Calculated properties

AlB$_2$N$_3$ (P6$_3$mc, No. 186), -0.5% biaxial strain in the (0001) plane
functional: HSE06@PBE
calculated energy band gap: 5.0 eV

ordered Hf$_{0.5}$Zr$_{0.5}$O$_2$ (P$\bar{4}$m2, No. 115), -2.25% biaxial strain in the (001) plane
functional: PBE
calculated energy band gap: 4.4 eV

rhombohedral WS$_2$
functional: GW (G₀W₀@PBE)
calculated energy band gap: 1.3 eV
measured: optical gap 2.07 eV (3R)

Mo$_2$Co (Fm$\bar{3}$m, No. 225), at 4 GPa
functional: rev-vdW-DF2
calculated energy band gap: 0.0 eV

InGa$_2$AlAs$_4$ (Cm, No. 8)
functional: HSE03
calculated energy band gap: 0.9 eV

ScGaN2 (P3m1), on the lattice of InGaN2
functional: PBEsol
calculated energy band gap: 2.1 eV

α-Ga$_2$O$_3$ (R$\bar{3}$c, No. 167)
functional: PBE
calculated energy band gap: 2.7 eV
measured: band gap 5.1 eV (α, corundum)

HfZr5N6 (P-6m2)
functional: optB88-vdW
calculated energy band gap: 0.0 eV

CoCu (P6$_3$/mmc, No. 194), +0.5% biaxial strain in the (0001) plane
functional: PBEsol
calculated energy band gap: 0.0 eV

monoclinic C2MnO6 (P2_1/c), biaxial ε∥ = -1.2%, (001) plane
functional: r2SCAN+D3(BJ)
calculated energy band gap: 2.1 eV

Nb4VSe8 (P63/mmc), at 4 GPa
functional: HSE06
calculated energy band gap: 0.0 eV

ordered AlP$_{0.5}$As$_{0.5}$ (P3m1, No. 156)
functional: HSE06@PBE
calculated energy band gap: 1.9 eV

Pb6ZnTe7 (R-3m)
functional: HSE06
calculated energy band gap: 0.6 eV

GaAl$_2$P$_3$ (P3m1, No. 156), -0.5% biaxial strain in the (11-20) plane
functional: LDA
calculated energy band gap: 1.4 eV

Hf2Mo3N5 (R-3m)
functional: PBE
calculated energy band gap: 0.0 eV

Sn3GePb2 (Imm2)
functional: RPBE
calculated energy band gap: 0.0 eV